Computed values

crystal & space group & method & density of states N(E) averaged over approximately E$_{F}$ ± 0.4 eV [states/eV per atom] \\
\hline
Ta3V2CN4 & P-6m2 & r²SCAN+SOC & 0.392 \\
rhombohedral Ba$_{8}$Sr$_{6}$Ir & R-3 & HSE06 & 1.013 \\